When Cr at the Si position in 4H-silicon carbide (4H polytype, charge -2, spin 2, on the quasi-cubic site of Si, about C3v symmetry, nucleus: C with 3 Si at 1.83 Å and 1 Cr at 2.05 Å, 2.05 Å from the atom with the most spin) is calculated with DD-PBE0 on HSE06 geometries, the ¹³C Fermi contact term a is -11.9 MHz, the axial component b of the carbon-13 hyperfine tensor (A∥ = a + 2b) is -0.24 MHz and the local spin population from Voronoi analysis is 0.001 electrons.
When H in an interstitial position in cubic diamond (carbon) (charge 0, spin 1/2, about D3d symmetry, nucleus: C with 4 C at 1.48 to 1.55 Å, 1.48 Å from the atom with the most spin, mean of 6 alike) is calculated with DD-PBE0 on HSE06 geometries, the ¹³C Fermi contact term a is -14.8 MHz, the axial component b of the carbon-13 hyperfine tensor (A∥ = a + 2b) is 0.70 MHz and the local spin population from Voronoi analysis is -0.004 electrons.